Calculated properties

Crystal, Space group, Functional, Total magnetic moment per atom [μ_B/atom]
Pb2HgBr6, "R-3, #148", optB86b-vdW, 0.00
GaICl4, C2/c, r2SCAN+D4, 0.00
BiSbCl6, "Fddd, #70", r2SCAN+rVV10, 0.00
ordered Ga0.75Al0.25Sb, "I-42m, #121", r2SCAN+rVV10, 0.00